Simulation summary

Compound	Case	Theory	Remark	Result
5-atom ruthenium cluster on an unsupported MoS<sub>2</sub> monolayer with one out of 16 upper-layer S atoms missing	putative global minimum, unreacted with the surface	r²SCAN+rVV10	this method missed its lab check	energy per atom relative to the bulk metal 2.23 eV; binding energy per atom against free atoms (positive if bound) 4.44 eV
a 6-atom Cu cluster on Si(111), with one CH3 on each top Si atom	lowest form found, unreacted with the surface	rev-vdW-DF2	the same calculation in r2SCAN+rVV10 missed its lab check	energy per atom relative to the bulk metal 1.62 eV; binding energy per atom against free atoms (positive if bound) 1.97 eV; energy to split into adsorbed clusters of 4 and 2 atoms 2.18 eV; energy to split into adsorbed clusters of 3 and 3 atoms 3.20 eV
rhodium cluster (n = 5) on a bare monoclinic-phase HfO<sub>2</sub>(-111) substrate	putative global minimum, unreacted with the surface	rev-vdW-DF2	the same calculation in r2SCAN+rVV10 missed its lab check	energy per atom relative to the bulk metal 1.92 eV; binding energy per atom against free atoms (positive if bound) 4.20 eV; energy to split into adsorbed clusters of 3 and 2 atoms 2.73 eV
Ru_4 on clean Ti-terminated TiN(111)	putative global minimum, unreacted with the surface	RPBE	the same calculation in r2SCAN+rVV10 missed its lab check; a larger cell may hold a lower, longer shape; the slab's magnetism may be an artefact	energy per atom relative to the bulk metal 0.03 eV; binding energy per atom against free atoms (positive if bound) 5.94 eV; energy to split into adsorbed clusters of 2 and 2 atoms 0.01 eV
Ta_4 cluster on α-cristobalite SiO<sub>2</sub>(101) with 4.9 single silanols per nm²	putative global minimum, unreacted with the surface	rev-vdW-DF2	the same calculation in r2SCAN+rVV10 missed its lab check; rests on an intact structure that is metastable against reacting with the surface	energy per atom relative to the bulk metal 3.43 eV; binding energy per atom against free atoms (positive if bound) 4.82 eV